With DD-r2SCANH, we obtain for Rb₅CuO₂Te (space group P4/mmm) a calculated band gap of 3.30 eV.
Calculations on HfMnAu₆ (space group C2/m) (uniaxially strained by +3.6% along [010], zero transverse strain) with r2SCAN meta-GGA yield a density of states within about 0.2 eV of the Fermi level of 0.358 states/eV per atom, a spin polarisation near the Fermi level of -9.11 %, a largest spin moment on one atom of 4.487 μB, an energy relative to the unstrained cell of 11.54 meV/atom and a uniaxial stress, positive in tension of 5.629 GPa.
Calculations on Hf₂CuAs₄ (space group P4̄m2) with r2SCAN meta-GGA yield a lattice constant a of 3.738 Å, a lattice constant c of 9.110 Å, a density of 9.397 g/cm³ and a mean distance to the nearest neighbour of 2.584 Å.
Calculations on In₂Ga₂STe₅ (space group Cm) ((100) plane strained biaxially by +4.5%, remaining dimensions unchanged) with r2SCAN meta-GGA yield an energy relative to the unstrained cell of 23.11 meV/atom and a mean in-plane stress, positive in tension of 2.277 GPa.
Calculations on SnIn₄S₇ (space group P3̄m1) with rev-vdW-DF2 yield a formation energy of -0.63 eV per atom.
Calculations on TiAu₄ (space group Pnma) (+0.75% isotropic strain within the (001) plane) with GGA-PBEsol yield a volume of 16.7 Å³ per atom.
Calculations on Hf₂CrN (space group P6₃/mmc) with PET-OMat-S (machine-learned potential) (remark: not the ground state) yield a shear modulus (Hill average) of 72.43 GPa, a Young's modulus (Hill average) of 183.7 GPa, an elastic constant C11 of 241.6 GPa, an elastic constant C12 of 93.49 GPa, an elastic constant C13 of 64.16 GPa and an elastic constant C33 of 261.4 GPa.
Calculations on Cs4RbKSb2 (space group P-6m2) with HSE06 hybrid DFT yield a formation energy of -0.44 eV per atom.
With MACE-MPA-0 (machine-learned potential), we obtain for Ag₅Pt₂ (space group I4/mmm) a volume of 17.2 Å³ per atom.
With r2SCAN meta-GGA, we obtain for La2PtNi3 (space group R-3m) (on the lattice of Ca2PtNi3) a calculated band gap of 0.00 eV.
With r2SCAN meta-GGA, we obtain for AuRhO₂ (space group R3̄m) (remark: doubtful: two programs disagree under PBEsol) a median energy of the optical transitions of 3.487 eV.
Calculations on SrCoHgGa2 (space group P4/mmm) with PBEsol+SOC yield a density of states within about 0.2 eV of the Fermi level of 0.622 states/eV per atom.